DFT results

crystal, space group, functional, remark, result
BaMo6O12, R-3, r²SCAN, -, net moment 0.00 μB per atom
(11-23)-oriented Mg9Ge2S8 surface, R3m, r²SCAN, may be polar, surface energy 0.68 J/m²
Ti6GeSi, P-4, r²SCAN, -, largest atomic moment 0.63 μB; magnetisation 0.01 T; size of the spin polarisation at Fermi level 14 %; lead of parallel spins over the best other order -25 meV per magnetic atom
Sr4Sb2S, I-42d, r²SCAN+rVV10, -, density 4.53 g/cm³; energy above competing phases 50 meV/atom; cohesive energy 3.91 eV/atom
(1 0 -1)-oriented TaW4Pt7 surface, C2, r²SCAN, -, work function 5.14 eV
Ni2Pt9CuZn3Al, Pmmm, r²SCAN, -, net moment 0.00 μB per atom
PbSnP4N8, R3m, r²SCAN+rVV10, -, net moment 0.00 μB per atom
Co23OsPt8, Amm2, r²SCAN, -, largest atomic moment 2.11 μB; magnetisation 1.41 T; size of the spin polarisation at Fermi level 28 %; lead of parallel spins over the best other order 44 meV per magnetic atom
Ba5BiSc2O7, P4/mmm, r²SCAN, -, volume 20.4 Å³ per atom
KZnScSeS2, Cmc21, r²SCAN, -, bulk modulus 34 GPa
Ca2FeScO6, P21/c, r²SCAN+U, -, energy of formation -2.75 eV per atom
(1 1 2)-oriented FeAl surface, Imma, r²SCAN, -, work function 4.59 eV
ordered Ge0.125Si0.875, P63mc, HSE, -, computed least direct gap 0.78 eV; computed band gap with spin-orbit coupling 0.75 eV
NiAs2O4, P42/mbc, r²SCAN+U, -, bulk modulus 72 GPa
Be4TeO7, F-43m, HSE, -, computed band gap 3.53 eV
Zr2Ge3, Pmmn, r²SCAN, -, volume 18.5 Å³ per atom